First-principles data

| compound | space group | theory | remark | result |
|---|---|---|---|---|
| Ba3MgSi2O8 | P-3m1 | r2SCAN meta-GGA | - | V/N 14.2 Å^3/atom |
| Ca5 Li1 O9 V3 | C2/m, no. 12 | HSE06 hybrid DFT | the magnetic order is undecided | net magnetization 0.00 Bohr magnetons per atom |
| Bi1 Cu1 Li1 S4 Sb1 | Pmn2₁, no. 31 | HSE06 hybrid DFT | - | calculated minimum direct band gap 1.71 eV |
| Ge1 In2 N4 Zn1 | P4̄, no. 81 | r2SCAN meta-GGA | - | net magnetization 0.00 Bohr magnetons per atom |
| Al3 Os1 Ta2 | P6₃/mmc, no. 194 | r2SCAN meta-GGA | - | K_0 204 GPa |
| Cs1 Sb1 Se3 | P2₁, no. 4 | r2SCAN+rVV10 | - | K_0 16 GPa |
| AlV2O6(OH) | Cmmm | r2SCAN meta-GGA | - | ε_∞ (r2SCAN) 2.76 |
| Fe5 Sb4 Ti4 | P4̄3m, no. 215 | r2SCAN meta-GGA | the magnetic order is undecided | net magnetization 0.40 Bohr magnetons per atom |